First-principles data

DFT (PBE) gives BeZnO2 [P3m1] (-0.5% uniaxial strain along [1-100]) a V/N of 9.6 Å³/atom.